- Cr1 Mo3 N4 [P2/m, No. 10]: LAK (remark: doubtful) magnetization M 0.19 μB/atom
- WMoO6 [P21], +2% biaxial strain in the (001) plane: PBE0@PBE computed lowest direct band-gap energy E_dir 3.514 eV
- Mo4 Ta3 Ti1 [Cmm2, No. 35], +1% isotropic strain within the (010) plane: PBE average DOS within approximately ±0.2 eV of the Fermi level 0.941 states/eV per atom
- ordered Sn1.5Ge0.5C [I-4m2, No. 119], uniaxial strain ε = -0.75% along [110]: r2SCAN+D3(BJ) average DOS within approximately ±0.2 eV of the Fermi level 0.079 states/eV per atom
- Ba5 O10 Sb1 V2 [Cm, No. 8]: PBE+U magnetization M 0.17 μB/atom
- Mg1 O3 Os1 [R-3, No. 148]: PBE enthalpy of formation -1.51 eV/atom
- ordered Mg0.5Zn0.5O [Cm, No. 8], +1% isotropic strain within the (100) plane: PET-MAD-S 1.6 (machine-learned potential) total energy per atom referenced to zero strain 1.377 meV atom⁻¹, mean biaxial stress (tension positive) 1.857 GPa
- Cd1 O2 Sn1 [P4mm, No. 99]: LDA (remark: doubtful: it includes the strain energy of another functional's geometry) enthalpy of formation -1.21 eV/atom
- Nb6 Pd1 Pt1 [P4/mmm, No. 123], fixed W6PtPd cell: PBE computed band-gap energy 0.00 eV
- Hf1 N2 Nb1 [P-6m2, No. 187], fixed HfMoN2 cell: PBE average DOS within approximately ±0.2 eV of the Fermi level 0.489 states/eV per atom, ⟨vF⟩ 5.484 10⁵ m/s
- Mo1 Nb1 Ni6 [P-6m2, No. 187]: PBE enthalpy of formation -0.18 eV/atom
- ordered Ga0.6In0.4N [R-3m, No. 166]: MACE-MPA-0 (machine-learned potential) bulk modulus B 188 GPa
- Cd5MgS5Se [P31m]: PBEsol lowest optical-branch frequency at the BZ center (negative for an imaginary mode) 42.76 cm^-1
- CsNbWO6 [Imma], +4.5% biaxial strain in the (100) plane: PBE mh* (harmonic average over directions) 1.801 mₑ, total energy per atom referenced to zero strain 49.52 meV atom⁻¹, mean biaxial stress (tension positive) 10.47 GPa
- ordered Ba0.5Sr0.5ZrO3 [P4/mmm, No. 123], uniaxial strain ε = +2.4% along [001]: PBE total energy per atom referenced to zero strain 6.357 meV atom⁻¹, stress along the uniaxial loading direction (positive for tension) 5.741 GPa
- Cs2 F6 Pd1 [Fm-3m, No. 225]: PBEsol crystal density 4.520 g/cm³, average distance from each atom to its closest neighbor 2.200 Å, unit-cell parameter a 8.940 Å, average F-site bond length (first coordination sphere) 1.921 Å; vs observed: a = 9.01 Å (cubic)
- Fe1 Mn2 Pd9 [P4/mmm, No. 123], fixed Mn2FeNi9 cell: PBE magnetization M 0.99 μB/atom
- chalcopyrite CdGeAs2 [I-42d, No. 122], -0.75% isotropic strain within the (001) plane: LDA lowest optical-branch frequency at the BZ center (negative for an imaginary mode) 43.81 cm^-1
- ordered LiCl0.75Br0.25 [C2/m, No. 12], +2.4% (010) biaxial strain, out-of-plane dimension fixed: PBE0@PBE computed band-gap energy 7.25 eV
- Lu [P63/mmc]: r2SCAN+SOC average DOS within approximately ±0.2 eV of the Fermi level 1.682 states/eV per atom
- Mo1 Si4 Ti3 [Pm, No. 6]: PBE unit-cell parameter a 4.975 Å, b lattice parameter 3.669 Å, c-axis lattice parameter 6.434 Å, crystal density 4.976 g/cm³, average distance from each atom to its closest neighbor 2.475 Å, interaxial angle β in the conventional cell 90.61 deg
- ordered Ta0.5Nb0.5C [P-6m2, No. 187]: PBEsol lowest optical-branch frequency at the BZ center (negative for an imaginary mode) 120.0 cm^-1
- Cd2 S1 Se2 Zn1 [Cm, No. 8], +2% (100) biaxial strain, out-of-plane dimension fixed: PBEsol total energy per atom referenced to zero strain 7.386 meV atom⁻¹, mean biaxial stress (tension positive) 2.399 GPa
- Al3 N8 Ta3 [Pm, No. 6], +1.5% isotropic strain within the (001) plane: PBEsol mh* (harmonic average over directions) 1.335 mₑ, total energy per atom referenced to zero strain 3.623 meV atom⁻¹, mean biaxial stress (tension positive) 2.899 GPa
- rock-salt PtH: AM05 average DOS within approximately ±0.2 eV of the Fermi level 0.257 states/eV per atom, ⟨vF⟩ 7.476 10⁵ m/s
- Bi1 Li2 Nb1 O6 [R-3, No. 148], at p = 2 GPa: PBE me* 0.72 mₑ
- ordered In0.5Ga0.5Te0.5Se0.5 [P2/m, No. 10]: r²SCAN unit-cell parameter a 7.174 Å, b lattice parameter 4.180 Å, c-axis lattice parameter 10.33 Å, crystal density 6.288 g/cm³, average distance from each atom to its closest neighbor 2.886 Å, interaxial angle β in the conventional cell 90.44 deg
- Nb1 O5 Ta1 [Cmcm, No. 63]: SevenNet-0 (machine-learned potential) atomic volume 19.5 Å³/atom
- ordered PbZr0.5Hf0.5O3 [P4mm, No. 99]: MACE-MPA-0+D3(BJ) (machine-learned potential) enthalpy of formation -2.71 eV/atom
- Fe4SnSi3 [R3]: LDA crystal density 7.583 g/cm³, average distance from each atom to its closest neighbor 2.308 Å, unit-cell parameter a 6.343 Å, c-axis lattice parameter 8.040 Å, mean distance d_avg of the 13 nearest atoms from the Sn site 2.645 Å
- Ge3HfO8 [Immm]: PBE0@PBE computed lowest direct band-gap energy E_dir 4.124 eV
- As1 Co1 Pd1 Sb1 [Pmm2, No. 25], +2.4% isotropic strain within the (001) plane: PBEsol (remark: doubtful: the k-mesh, or the interpolation on it, may be too coarse) average DOS within approximately ±0.2 eV of the Fermi level 0.595 states/eV per atom